DFT results

cleavage of the Ge–Ge bond in Ge(GeH₃)(OH)₂-GeH₃ (Ge cluster model) by H₃PO₄ in aqueous solution, 3 additional explicit water molecules, 1 M etchant, associative mechanism; LC-ωPBE-D3(BJ)/SMD//B3LYP-D4 (remark: this method missed its lab check; ωB97M-V's barriers for Ge and SiGe are far above those from measured etch rates); Gibbs free energy barrier at 25 °C (largest rise from the reactants or any preceding minimum) 156.0 kJ/mol; log10 of the Eyring rate constant per bond (s⁻¹) at 25 °C and 1 M etchant -14.5
splitting of the silicon model compound SiH₂(SiH₃)-SiH₃ at the Si-Si bond by the NH₂O⁻ anion in water, 3 extra explicit H2O, [etchant] = 1 M, associative alternative to the lowest pathway found; ωB97M-V/SMD//B3LYP-D4 (remark: this method missed its lab check); Gibbs free energy barrier at 25 °C (largest rise from the reactants or any preceding minimum) 69.2 kJ/mol
Si–O bond-breaking reaction of water with Si(OSiH₃)(OH)₂-OSiH₃ (a cluster mimicking SiO₂) promoted by aqueous ethane-1,2-diamine, 3 additional explicit water molecules, 1 M etchant, associative mechanism; r²SCAN-D4/SMD//B3LYP-D4 (remark: this method missed its lab check); Gibbs free energy barrier at 25 °C (largest rise from the reactants or any preceding minimum) 56.0 kJ/mol; log10 of the Eyring rate constant per bond (s⁻¹) at 25 °C and 1 M etchant 3.0
hydrolytic cleavage of the molybdenum–oxygen bond of the MoO₃ model compound MoO₂(OH)-OMoO₂OH by H₃O⁺ in aqueous acid, 3 additional explicit water molecules, 1 M etchant, hydrolysis; PBE0-D3(BJ)/SMD//B3LYP-D4 (remark: this method missed its lab check; rough, as its top isn't a saddle; probably too high, as the hydronium must stay beside the bond; the metal has fewer neighbors than in many solids, so may react far more easily than its film; the metal may hold too few waters; ωB97M-V's barriers on metals are below measured ones; forms with a further bridge, which can be much lower, were left out); Gibbs free energy barrier at 25 °C (largest rise from the reactants or any preceding minimum) 48.6 kJ/mol; log10 of the Eyring rate constant per bond (s⁻¹) at 25 °C and 1 M etchant 4.3
the aqueous cleavage of the Si-Si bond of SiH-Si at a corner of a ten-atom cage cut from silicon and capped with H, as on a (111) face (a cluster model of silicon) by water, 3 further explicit waters, in pure water, associative path; PBE0-D3(BJ)/SMD//B3LYP-D4 (remark: this method missed its lab check); Gibbs free energy barrier at 25 °C (largest rise from the reactants or any preceding minimum) 131.2 kJ/mol; log10 of the Eyring rate constant per bond (s⁻¹) in pure water at 25 °C -10.2
Ge–Si bond cleavage in GeH₂(OH)-SiH₃ (a cluster model of SiGe) by OH⁻ in aqueous solution, 3 additional explicit water molecules, 1 M etchant, associative mechanism; r²SCAN-D4/SMD//B3LYP-D4 (remark: this method missed its lab check; ωB97M-V's barriers for Ge and SiGe are far above those from measured etch rates); Gibbs free energy barrier at 25 °C (largest rise from the reactants or any preceding minimum) 90.8 kJ/mol; log10 of the Eyring rate constant per bond (s⁻¹) at 25 °C and 1 M etchant -3.1
acid hydrolysis of the Si–C bond in the low-k organosilicate cluster model Si(OSiH₃)(OH)₂-CH₃ by aqueous H₃O⁺, 3 more waters included explicitly, 1 mol dm⁻³ etchant, proceeds dissociatively; ωB97M-V/SMD//B3LYP-D4 (remark: this method missed its lab check; probably too high, as the hydronium must stay beside the bond); Gibbs free energy barrier at 25 °C (largest rise from the reactants or any preceding minimum) 177.5 kJ/mol; log10 of the Eyring rate constant per bond (s⁻¹) at 25 °C and 1 M etchant -18.3; log10 of the bimolecular Eyring rate constant per bond (L mol⁻¹ s⁻¹, 25 °C, dilute limit) -18.3
aqueous cleavage of the Si-O bond of Si(OSi(OH)3)(OH)2-OSi(OH)3 (a cluster model of SiO2) by H3PO4, 3 extra explicit H2O, [etchant] = 1 M, associative alternative to the lowest pathway found; ωB97M-V/C-PCM//B3LYP-D4 (remark: this method missed its lab check); Gibbs free energy barrier at 25 °C (largest rise from the reactants or any preceding minimum) 69.2 kJ/mol
aqueous cleavage of the Si-O bond of SiH3-OSiH3 (a cluster model of hydrogen silsesquioxane) by acid hydrolysis with H3O⁺, 3 additional explicit water molecules, 1 M etchant, associative mechanism; PBE0-D3(BJ)/SMD//B3LYP-D4 (remark: this method missed its lab check; probably too high, as the hydronium must stay beside the bond); Gibbs free energy barrier at 25 °C (largest rise from the reactants or any preceding minimum) 71.5 kJ/mol; log10 of the Eyring rate constant per bond (s⁻¹) at 25 °C and 1 M etchant 0.3
the aqueous cleavage of the Ti-O bond of Ti(OH)3-OTi(OH)3 (a cluster model of TiO2) by H2SO4, 3 further explicit waters, etchant at 1 mol/L, its parts already together, a path on which the metal first binds the new group; PBE0-D3(BJ)/SMD//B3LYP-D4 (remark: this method missed its lab check; a lower path may exist; the metal has fewer neighbors than in many solids, so may react far more easily than its film; the metal may hold too few waters; ωB97M-V's barriers on metals are below measured ones; forms with a further bridge, which can be much lower, were left out); Gibbs free energy barrier at 25 °C (largest rise from the reactants or any preceding minimum) 40.3 kJ/mol; log10 of the pseudo-first-order Eyring rate constant per bond in s⁻¹ at 25 °C and 1 mol/L preassociated etchant 5.7
acid hydrolysis of the Si–O bond in the low-k organosilicate cluster model Si(CH₃)(OH)₂-OSi(OH)₃ by aqueous H₃O⁺, explicit solvation by 3 further H2O, 1 mol dm⁻³ etchant, direct mechanism involving no adduct, as an alternative to the lowest route found; ωB97M-V/SMD//B3LYP-D4 (remark: this method missed its lab check; probably too high, as the hydronium must stay beside the bond); Gibbs free energy barrier at 25 °C (largest rise from the reactants or any preceding minimum) 98.3 kJ/mol
hydrolytic cleavage of the Ge–O bond in a Ge(OH)₃-OSiH₃ cluster representing the oxide of SiGe in water, associative pathway in pure water, 3 extra explicit H2O; LC-ωPBE-D3(BJ)/SMD//B3LYP-D4 (remark: this method missed its lab check); Gibbs free energy barrier at 25 °C (largest rise from the reactants or any preceding minimum) 54.0 kJ/mol; log10 of the Eyring rate constant per bond (s⁻¹) in pure water at 25 °C 3.3
aqueous oxidation of the Si-C bond of Si(OH)3-CH3 (a cluster model of a low-k organosilicate) by HO2⁻, reactants plus 3 explicit H2O, etchant conc. 1 M, multistep oxidative route; PBE0-D3(BJ)/SMD//B3LYP-D4 (remark: this method missed its lab check); Gibbs free energy barrier at 25 °C (largest rise from the reactants or any preceding minimum) 114.3 kJ/mol; log10 of the Eyring rate constant per bond (s⁻¹) at 25 °C and 1 M etchant -7.2
aqueous oxidation of the Si-H bond of Si(AsH2)(SiH3)(OH)-H (a cluster model of silicon with arsenic) by peracetic acid, oxidation in a single elementary step, 1 molar etchant, 3 more waters included explicitly; r²SCAN-D4/SMD//B3LYP-D4 (remark: this method missed its lab check); Gibbs free energy barrier at 25 °C (largest rise from the reactants or any preceding minimum) 61.1 kJ/mol; log10 of the Eyring rate constant per bond (s⁻¹) at 25 °C and 1 M etchant 2.1
aqueous cleavage of the Si-Si bond of SiF-Si at a corner of a ten-atom cage cut from silicon and capped with H, as on a (111) face (a cluster model of silicon) by HF, 3 additional explicit water molecules, 1 M etchant, associative mechanism; LC-ωPBE-D3(BJ)/SMD//B3LYP-D4 (remark: this method missed its lab check; a lower path may exist); Gibbs free energy barrier at 25 °C (largest rise from the reactants or any preceding minimum) 124.0 kJ/mol; log10 of the Eyring rate constant per bond (s⁻¹) at 25 °C and 1 M etchant -8.9
the aqueous cleavage of the Si-Br bond of SiH2(SiH3)-Br (a cluster model of silicon after a halogen's etch) by OH⁻, 3 further explicit waters, etchant at 1 mol/L, direct path with no adduct; ωB97M-V/C-PCM//B3LYP-D4 (remark: this method missed its lab check; rough, as its top isn't a saddle); Gibbs free energy barrier at 25 °C (largest rise from the reactants or any preceding minimum) 35.9 kJ/mol; log10 of the Eyring rate constant per bond (s⁻¹) at 25 °C and 1 M etchant 6.5